K₄Sn₃Nb₈O₂₄ (space group R3m, no. 160) by r²SCAN → spin polarization P of the electric current (P < 0 for minority spin) 0.00 %, ωp,min over all directions 2.35 eV, maximum directional plasma frequency ωp,max 2.36 eV, ρ × λ 33.6 10⁻¹⁶ Ω m², ρλ along the best axis 33.5 10⁻¹⁶ Ω m², worst-axis ρλ product 33.8 10⁻¹⁶ Ω m²
1T-rhodium ditelluride by r²SCAN → spin polarization P of the electric current (P < 0 for minority spin) 0.00 %, ωp,min over all directions 4.38 eV, maximum directional plasma frequency ωp,max 5.80 eV, ρ × λ 12.7 10⁻¹⁶ Ω m², ρλ along the best axis 10.9 10⁻¹⁶ Ω m², worst-axis ρλ product 18.7 10⁻¹⁶ Ω m²
B2 ScRu (space group Pm3̄m, no. 221) by r²SCAN → spin polarization P of the electric current (P < 0 for minority spin) 0.00 %, ωp,min over all directions 7.64 eV, maximum directional plasma frequency ωp,max 7.64 eV, ρ × λ 6.5 10⁻¹⁶ Ω m², ρλ along the best axis 6.5 10⁻¹⁶ Ω m², worst-axis ρλ product 6.5 10⁻¹⁶ Ω m²
ε1-copper germanide by r²SCAN → spin polarization P of the electric current (P < 0 for minority spin) 0.00 %, ωp,min over all directions 6.33 eV, maximum directional plasma frequency ωp,max 7.69 eV, ρ × λ 9.7 10⁻¹⁶ Ω m², ρλ along the best axis 8.6 10⁻¹⁶ Ω m², worst-axis ρλ product 11.3 10⁻¹⁶ Ω m²
TaS (tantalum monosulfide) (space group P6̄m2, no. 187) by r²SCAN → spin polarization P of the electric current (P < 0 for minority spin) 0.00 %, ωp,min over all directions 6.28 eV, maximum directional plasma frequency ωp,max 8.03 eV, ρ × λ 7.4 10⁻¹⁶ Ω m², ρλ along the best axis 5.8 10⁻¹⁶ Ω m², worst-axis ρλ product 8.5 10⁻¹⁶ Ω m²
Ta₂BeB₂ (space group P4/mbm, no. 127) by r²SCAN → spin polarization P of the electric current (P < 0 for minority spin) 0.00 %, ωp,min over all directions 4.63 eV, maximum directional plasma frequency ωp,max 5.25 eV, ρ × λ 10.8 10⁻¹⁶ Ω m², ρλ along the best axis 10.4 10⁻¹⁶ Ω m², worst-axis ρλ product 11.5 10⁻¹⁶ Ω m²
CaY₄Ga₃ (space group I4/mcm, no. 140) by r²SCAN → spin polarization P of the electric current (P < 0 for minority spin) -10 %, ωp,min over all directions 1.04 eV, maximum directional plasma frequency ωp,max 1.47 eV, ρ × λ 61.7 10⁻¹⁶ Ω m², ρλ along the best axis 52.0 10⁻¹⁶ Ω m², worst-axis ρλ product 98.0 10⁻¹⁶ Ω m²
BiInSe₂ (space group P4/mmm, no. 123) by r²SCAN+rVV10 → spin polarization P of the electric current (P < 0 for minority spin) 0.00 %, Fermi velocity (RMS average) 9.32 10⁵ m/s, ωp,min over all directions 4.90 eV, ρ × λ 18.8 10⁻¹⁶ Ω m², ρλ along the best axis 16.2 10⁻¹⁶ Ω m², worst-axis ρλ product 20.5 10⁻¹⁶ Ω m²